Calculated properties

WHfSi (Pnma, no. 62), Si-site Zn (ZnSi), 1 in 8 by DFT (r2SCAN) → substitutional energy 1.39 eV
ZnCa2TeO6 (R3, no. 146), Ca-site In (InCa) (site 1 of 2), 1 in 6 by PET-OMAD-S (machine-learned potential) → substitutional energy 3.65 eV
SrBa3As (R-3m, no. 166), Ba-site Rb (RbBa), 1 in 21 by PET-MAD-S 1.6 (machine-learned potential) → substitutional energy 0.90 eV
skippenite (Bi2Se2Te) (R-3m, no. 166), Bi-site Zn (ZnBi), 1 in 14 by N12 (remark: doubtful: it includes the strain energy of another functional's geometry) → substitutional energy 0.60 eV
Sn6Sb2TeSe3 (P-1, no. 2), Se-site P (PSe) (site 2 of 2), 1 in 9 by PET-MAD-S 1.6 (machine-learned potential) → substitutional energy 0.99 eV
MgMoIr2 (P4/mmm), Pt substituting for Ir, 1 in 16 by hybrid DFT (HSE06) → substitutional energy -0.63 eV
HfPd5Al (P4/mmm), Au substituting for Pd (12-fold site), 1 in 20 by PET-MAD-S 1.6 (machine-learned potential) → substitutional energy 0.45 eV
Mo3Ti5N4 (Pmm2, no. 25), Mo-site Bi (BiMo) (site 1 of 3), 1 in 6 by PET-MAD-S 1.6 (machine-learned potential) → substitutional energy 4.22 eV
infinite-layer CuSrO2 (P4/mmm, no. 123), Cu-site Te (TeCu), 1 in 8 by DFT-PBEsol → substitutional energy -0.02 eV
Cs2Cd2AsBi (P4mm, no. 99), Cd-site Ga (GaCd), 1 in 8 by vdW-DF-cx (remark: doubtful: it includes the strain energy of another functional's geometry) → substitutional energy 0.20 eV
tetragonal Pt2Si, Pt-site Ag (AgPt), 1 in 16 by DFT-PBEsol → substitutional energy 1.65 eV
2H-NbSe2 (P63/mmc, no. 194), Se-site I (ISe), 1 in 16 by revTPSS (remark: doubtful: it includes the strain energy of another functional's geometry) → substitutional energy 0.06 eV